First-principles data

Formula, Symmetry, Case, Method, Remark, Result, experiment
Mn4Fe4Pt, "I4/mmm, #139", -, r2SCAN meta-GGA, doubtful: it includes the strain energy of another functional's geometry, formation enthalpy 0.20 eV/atom, -
KAlO2, "Pbca, #61", -0.8% (001) biaxial strain, r2SCAN meta-GGA, -, static k value 7.3, -
Y6IrO12, R-3, +4.5% uniaxial strain along [0001], DFT (PBEsol), doubtful, electron effective mass 1.77 m_0, -
Pb3O2Br2, "C2/m, #12", -, HSE06 hybrid DFT, -, "theoretical direct gap Eg,dir 2.262 eV", -
Zn2N, "P42/mnm, #136", -, PET-OMat-S (machine-learned potential), -, bulk modulus 99 GPa, -
Mg3HfAu4, P4/mmm, -, MACE-MPA-0 (machine-learned potential), -, VRH shear modulus G 33.66 GPa; E_Hill 88.97 GPa; stiffness matrix element C11 106.1 GPa; stiffness matrix element C12 71.94 GPa; stiffness matrix element C13 70.26 GPa; stiffness matrix element C33 110.9 GPa, -
PuB2C, "R-3m, #166", +4.5% (10-10) biaxial strain, r2SCAN meta-GGA, -, density of states within about 0.4 eV of the Fermi energy 0.659 states/eV per atom; degree of spin polarisation around EF 66.24 %; largest atomic spin magnetic moment 4.482 μB, -
InPbTeF, P4/nmm, -, SevenNet-l3i5 (machine-learned potential), without LO-TO splitting, ω_max(Γ) 197 1/cm, -
In3Ga3PSb5, "Pmm2, #25", -, DFT (PBEsol), -, formation enthalpy 0.02 eV/atom, -
Na2PtO3, C2/m, -, DFT (PBEsol), -, static k value 10.0, -
AgCu3Au3In, P-6m2, -, DFT (PBEsol), -, cell volume per atom 15.5 Å³ per atom, -
NbSn2, "I4/mcm, #140", -, r2SCAN meta-GGA, -, formation enthalpy -0.07 eV/atom, -
Ni2CuAl, P4/mmm, -, PET-OMat-S (machine-learned potential), -, stiffness matrix element C44 121.3 GPa; Poisson's ratio (Hill) 0.296; longitudinal sound velocity vl (polycrystalline) 6.067 km s⁻¹; S-wave velocity of the polycrystalline material 3.267 km s⁻¹; θD from the mean sound velocity 480.9 K, -
Cu2ZnSiS4, Pc, -, HSE06 hybrid DFT, -, theoretical electronic band gap 3.10 eV, "Cu2ZnSiS4 (orthorhombic, wurtzite-derived, Pmn21): band gap = 3.04 eV"
TaMo3S7Se, Cm, -, r²SCAN+SOC, -, theoretical electronic band gap 0.00 eV, -
WVO4, "I41md, #109", under uniaxial strain of +1.5% in the [100] direction, r2SCAN meta-GGA, -, density of states within about 0.4 eV of the Fermi energy 0.361 states/eV per atom; E_strained − E_unstrained 3.301 meV atom⁻¹; stress along the uniaxial loading direction (positive for tension) 6.928 GPa, -